Calculated properties

compound & case & functional & remark & transition-state energy relative to the adsorbed reactant [eV] \\
\hline
CH$_3$CH(CH$_3$)OH* → CH$_3$CH(CH$_3$)O* + H* on Ir(111) precovered with 2.9 CH$_2$CHCH$_2$/nm² & 1.03 nm² cell & rev-vdW-DF2 & this method missed its lab check on clean surfaces' barriers; the layer rearranges into a higher form than its reference, and a lower one may exist & 0.54 \\